First-principles data

Compound  Symmetry  Functional  Colour CIELAB (L*)  Colour CIELAB (a*)  Colour CIELAB (b*)  Colour CIELAB (C*)
Zr8Bi  I4/mmm  r2SCAN  80  0.00  4  4
TaNb2Rh  Ama2  r2SCAN  85  -2  0.00  2
NiCu2Au4  I4/mmm  r2SCAN  83  -2  4  5
Y5Ru4Sn  P4/mmm  r2SCAN  74  5  4  7
Y2ZrNbN4  P2/m  r2SCAN  80  1  43  43
La2AgO2  I4/mmm  r2SCAN  55  2  -3  4
ErNiGe  Pnma  r2SCAN  73  2  5  5
LaZnTl  P6_3/mmc  r2SCAN  77  0.00  4  4
Hf4Rh5In  P4/mmm  r2SCAN  69  4  2  4
Ca2NiGa3  Cm  r2SCAN  80  -1  2  3
ScHf2Zr4  R-3m  r2SCAN  82  -1  1  2
TiNi5Sb  P4/mmm  r2SCAN  85  1  4  4
ScMnP  P-62m  r2SCAN  75  -1  14  14
Hf5GaSb3  P63/mcm  r2SCAN  79  -1  8  8
HfNiIrZn  I-4m2  r2SCAN  77  2  6  7
Y5GaAl4  P4/mmm  r2SCAN  83  -1  1  2